Simulation summary

HSE06 gives C$_\text{i}^{×}$ in trigonal La$_{3}$N$_{2}$S (P$\bar{3}$m1) (relative to the pure elements, supercell of 24 atoms) (remark: doubtful: it includes the strain energy of another functional's geometry) a formation energy E$_{f}$ of 0.94 eV.

BEEF-vdW predicts that Al$_\text{Ni}^{×}$ in tetragonal Al$_{4}$NiRh$_{3}$ (P4/mmm) (relative to the pure elements, supercell of 32 atoms) has a formation energy E$_{f}$ of 1.56 eV.

SevenNet-0 (machine-learned potential) predicts that v$_\text{In}^{×}$ (site 1 of 2) in trigonal Ga$_{2}$In$_{2}$S$_{3}$Te (P3m1) (relative to the pure elements, supercell of 32 atoms) (remark: doubtful: it includes the strain energy of another functional's geometry) has a formation energy E$_{f}$ of 2.77 eV.

PBEsol gives v$_\text{La}^{×}$ in tetragonal Rh$_{2}$LaCa (P4/mmm) (relative to the pure elements, supercell of 32 atoms) a formation energy E$_{f}$ of 3.94 eV.